DFT results

Compound; Space group; Functional; Result
rhombohedral AgCo; R-3m; PBE; "density 9.505 g/cm³; mean distance to the nearest neighbour 2.715 Å; lattice constant a 2.715 Å; lattice constant c 13.69 Å; shortest distance from Ag to another atom 2.715 Å"
orthorhombic ordered Sn0.5Si0.5O2; Cmmm; rev-vdW-DF2; volume 10 Å³/atom